cubic boron monophosphide(110) slab, film thickness 4.8 Å / HSE (remark: doubtful: the step to a band edge, which was taken from another method's bands, may not hold here) / electron affinity: 5.88 eV
β-TaNO(001) slab (P21/c), film thickness 10.1 Å / HSE06@PBE / electron affinity: 4.55 eV